DFT results

compound & symmetry & case & theory & remark & result \\
\hline
V3W3Cr2 & Immm & (010) surface, 4.3 Å film & DFT-HSE06 & - & average DOS within approximately ±0.2 eV of the Fermi level 0.975 states/eV per atom \\
Mg4CuZn & - & (100) film, about 13 Å thick & DFT-r2SCAN & - & average DOS within approximately ±0.2 eV of the Fermi level 0.406 states/eV per atom \\
Nb4VC5 & - & (110) slab, ~9 Å thick ({321} of the parent cubic lattice), outermost Nb replaced by Cr & TM & - & average DOS within approximately ±0.2 eV of the Fermi level 0.465 states/eV per atom; degree of spin polarisation around EF 0.20 %; largest atomic spin magnetic moment 1.146 Bohr magnetons \\
V3W2Mo3 & Immm & - & vdW-DF3-opt2 & - & average DOS within approximately ±0.2 eV of the Fermi level 0.547 states/eV per atom \\
CuZn3Ga & Cmcm & (100) surface, 4.3 Å film & r2SCAN+D3(BJ)-ATM & - & average DOS within approximately ±0.2 eV of the Fermi level 0.376 states/eV per atom \\
TaGeTe4 & Cmc2_1 & two-dimensional structure, layer count 1 & HSE06+D3(BJ) & doubtful & average DOS within approximately ±0.2 eV of the Fermi level 0.338 states/eV per atom \\
Zr6PdTe2 & P-62m & - & DFT-HSE06 & - & average DOS within approximately ±0.2 eV of the Fermi level 0.398 states/eV per atom \\
PdHg & P2_13 & (110) slab, d_slab = 11.0 Å & MS-PBEl & - & average DOS within approximately ±0.2 eV of the Fermi level 0.365 states/eV per atom \\